DFT results

Calculations on the 24 Zn atoms in a-InGaZnO4 obtained at a quenching rate of 270 K ps⁻¹ (defect-free, quenched sample 3) with HSE06 on r²SCAN geometries (remark: such values missed their lab check; a learned potential made the glass) yield an average magnitude of the ⁶⁷Zn quadrupole coupling constant C_Q over all Zn atoms of 23.4 MHz, a site-averaged magnitude of the ⁶⁷Zn NMR quadrupolar coupling C_Q (18 sites with 4 O in the first coordination shell) of 22.1 MHz and a site-averaged magnitude of the ⁶⁷Zn NMR quadrupolar coupling C_Q (5 sites with 5 O in the first coordination shell) of 23.3 MHz.